Simulation summary

With DFT-PBEsol, we obtain for Sr2HfZrO6 (#12) (remark: doubtful: it includes the strain energy of another functional's geometry) a formation energy per atom of -3.45 eV atom⁻¹.
With DFT-r2SCAN, we obtain for Pb substituting for Al in ScAlO3 (R3c) (25% Pb) a net spin magnetization integrated over the cell of 1 μB and a maximum local spin moment of 0.156 μB.
With DFT (LDA), we obtain for a freestanding sheet of MgZnAsCl (#156) (number of layers: 3) (remark: doubtful) an E_vac − EF of 3.12 eV.
With rSCAN, we obtain for Ca8Bi3SbO2 (#38) (remark: doubtful: it includes the strain energy of another functional's geometry) a formation energy per atom of -1.75 eV atom⁻¹.
With r2SCAN+rVV10, we obtain for the (110) surface of ordered HgSe0.5Te0.5 (#26) (thickness t = 3.9 Å) an electron affinity χ of 4.16 eV.
Calculations on the (001) surface of PtCo2Si6 (#71) (thickness t = 22.8 Å) with DFT-PBEsol yield an E_vac − EF of 4.97 eV.
With PET-OMAD-S (machine-learned potential), we obtain for the (010) surface of C54 TiSi2 (#70) (thickness t = 6.1 Å) a surface energy γ of 2.15 J m-2.
Calculations on Ti3PtSi4 (#6) with DFT-PBEsol yield a formation energy per atom of -0.66 eV atom⁻¹.
Calculations on a neutral nitrogen vacancy (site 2 of 5) in Al6N5P (#156) (simulation box of 36 atoms) with DFT-PBEsol yield a density of states N(E) averaged over approximately EF ± 0.4 eV of 0.165 states/eV per atom.
Calculations on a bromine-on-selenium substitution in Sn3SeTe2 (#164) (1 out of 4) with DFT-PBEsol yield a lattice parameter along the a axis of 4.418 Å, a cell length c of 10.67 Å, an average distance from the dopant site to its 6 nearest neighbors of 3.122 Å and a change in average atomic volume of 1.895 %.
Calculations on CsK2RbN2O16Br2 (#21) with DFT-PBE (remark: doubtful) yield a formation energy per atom of -0.29 eV atom⁻¹.
Calculations on AuAlTe2 (#156) with PET-OMat-S (machine-learned potential) (remark: without LO-TO splitting) yield a top zone-centre optical mode of 302 cm^-1.